Simulation summary

At the r2SCAN level, WNi2 (110) [Immm] (remark: on (110), with the saddle 0.36 eV below the gas) shows a r2SCAN activation energy for H2 dissociation from the gas phase of 0 eV.